Formula & Case & Functional & Remark & Result \\
\hline
pristine (110) facet of Mo & ordered monolayer of the thiol C11H24S (R-SH → RS* + ½ H2, R = undecyl), surface density 4.77 molecules per nm², 1 in each cell & optB88-vdW on rev-vdW-DF2 geometries & not checked against measurements & ΔE_rxn per molecule (vs uncoated surface + gas, negative if favourable) -3.57 eV \\
bare α-Al2O3(0001) & ordered monolayer of the sulfonic acid C10H5F17O3S (R-SO3H → RSO3* + H*, R = 1H,1H,2H,2H-perfluorodecyl, H* on a surface anion), 2.04 molecules per nm², 2 per cell & optB88-vdW on rev-vdW-DF2 geometries & not checked against measurements; a surface atom has sunk, which raises the work function, and another form may be as low & ΔE_rxn per molecule (vs uncoated surface + gas, negative if favourable) -4.19 eV \\
adsorbate-free GaN(10-10) & ordered monolayer of the thiol C8H18S (R-SH → RS* + H*, R = octyl, H* on a surface anion), surface density 4.06 molecules per nm², 2 in each cell & rev-vdW-DF2 & not checked against measurements & ΔE_rxn per molecule (vs uncoated surface + gas, negative if favourable) -3.30 eV; reaction energy per unit area relative to the uncoated surface and gas-phase molecules (negative = favorable) -13.4 eV/nm² \\
pristine (111) facet of Au & ordered monolayer of the thiol C12H26S (R-SH → RS* + ½ H2, R = dodecyl), surface density 5.49 molecules per nm², 2 in each cell & optB88-vdW on rev-vdW-DF2 geometries & not checked against measurements; without the metal adatoms that real thiolates bind; without the herringbone reconstruction & ΔE_rxn per molecule (vs uncoated surface + gas, negative if favourable) -1.74 eV \\
β-Si3N4(0001) with 6.0 OH and 6.0 NH per nm² & ordered monolayer of the silanetriol C11H26O4Si (O-H* + R-Si(OH)3 → O-Si(OH)2R* + H2O, R = 11-hydroxyundecyl), 2 molecules per nm², 1 per cell & optB88-vdW on rev-vdW-DF2 geometries & not checked against measurements; the silanes aren't cross-linked & ΔE_rxn per molecule (vs uncoated surface + gas, negative if favourable) -2.01 eV \\
bare anatase TiO2(101) & ordered monolayer of the thiol C12H23F3S (R-SH → RS* + H*, R = 12,12,12-trifluorododecyl, H* on a surface anion), 3.45 molecules per nm², 2 per cell & r²SCAN+rVV10 on rev-vdW-DF2 geometries & not checked against measurements; protons moved, so the layer isn't quite the equation's product & ΔE_rxn per molecule (vs uncoated surface + gas, negative if favourable) -1.77 eV \\
adsorbate-free Cu2O(111) & ordered monolayer of the sulfonic acid C10H5F17O3S (R-SO3H → RSO3* + H*, R = 1H,1H,2H,2H-perfluorodecyl, H* on a surface anion), surface density 2.15 molecules per nm², 2 in each cell & r²SCAN+rVV10 on rev-vdW-DF2 geometries & not checked against measurements; a non-stoichiometric surface may be more stable; includes a rearrangement of the surface & ΔE_rxn per molecule (vs uncoated surface + gas, negative if favourable) -3.07 eV \\
bare monoclinic HfO2(-111) substrate & ordered monolayer of the amine C8H19N (R-NH2 → RNH2*, R = octyl), surface density 2.29 molecules per nm², 1 in each cell & optB88-vdW on rev-vdW-DF2 geometries & not checked against measurements & ΔE_rxn per molecule (vs uncoated surface + gas, negative if favourable) -2.30 eV \\
(111)-oriented silicon passivated with one hydrogen atom on each topmost atom & ordered monolayer of the alkyne C8H6 (Si-H* + R-C≡CH → Si-CH=CHR*, R = phenyl), surface density 3.13 molecules per nm², 2 in each cell & BEEF-vdW on rev-vdW-DF2 geometries & not checked against measurements & ΔE_rxn per molecule (vs uncoated surface + gas, negative if favourable) -2.17 eV \\
bare Pt(111) & ordered monolayer of the thiol C4H10S (R-SH → RS* + ½ H2, R = butyl), 3.75 molecules per nm², 1 per cell & r²SCAN+rVV10 on rev-vdW-DF2 geometries & not checked against measurements & ΔE_rxn per molecule (vs uncoated surface + gas, negative if favourable) -2.03 eV; work function of the bare surface 5.82 eV \\
adsorbate-free TiN(100) & ordered monolayer of the carboxylic acid C3H6O2 (R-COOH → RCOO* + ½ H2, R = ethyl), surface density 4.48 molecules per nm², 2 in each cell & BEEF-vdW on rev-vdW-DF2 geometries & not checked against measurements & ΔE_rxn per molecule (vs uncoated surface + gas, negative if favourable) -2.17 eV; work function of the bare surface 3.14 eV \\
bare W(110) & ordered monolayer of the phosphonic acid C12H27O3P (R-PO(OH)2 → RPO3H* + ½ H2, R = dodecyl), 4.72 molecules per nm², 1 per cell & rev-vdW-DF2 & not checked against measurements & ΔE_rxn per molecule (vs uncoated surface + gas, negative if favourable) -3.81 eV; reaction energy per unit area relative to the uncoated surface and gas-phase molecules (negative = favorable) -18.0 eV/nm²; work function of the bare surface 5.07 eV \\
bare Cu(111) & ordered monolayer of the phosphonic acid C6H7O3P (R-PO(OH)2 → RPO3H* + ½ H2, R = phenyl), 3.64 molecules per nm², 1 per cell & r²SCAN+rVV10 on rev-vdW-DF2 geometries & not checked against measurements & ΔE_rxn per molecule (vs uncoated surface + gas, negative if favourable) -1.95 eV; work function of the bare surface 4.95 eV \\
SiO2(0001) (α-quartz, 9.7 geminal SiOH/nm²) & ordered monolayer of the aminosilane C15H35NSi (O-H* + R-SiMe2(NMe2) → O-SiMe2R* + HNMe2, R = undecyl), surface density 3.25 molecules per nm², 2 in each cell & rev-vdW-DF2 & not checked against measurements & ΔE_rxn per molecule (vs uncoated surface + gas, negative if favourable) -0.82 eV; reaction energy per unit area relative to the uncoated surface and gas-phase molecules (negative = favorable) -2.7 eV/nm² \\
bare monoclinic WO3(001) & ordered monolayer of the sulfonic acid C4H10O3S (R-SO3H → RSO3* + H*, R = butyl, H* on a surface anion), 1.84 molecules per nm², 1 per cell & r²SCAN+rVV10 on rev-vdW-DF2 geometries & not checked against measurements; protons moved, so the layer isn't quite the equation's product & ΔE_rxn per molecule (vs uncoated surface + gas, negative if favourable) -1.81 eV \\
pristine (0001) facet of Ru & ordered monolayer of the alkyne C14H26 (R-C≡CH → RCC* + ½ H2, R = dodecyl), surface density 4.54 molecules per nm², 2 in each cell & optB88-vdW on rev-vdW-DF2 geometries & not checked against measurements & ΔE_rxn per molecule (vs uncoated surface + gas, negative if favourable) -3.61 eV \\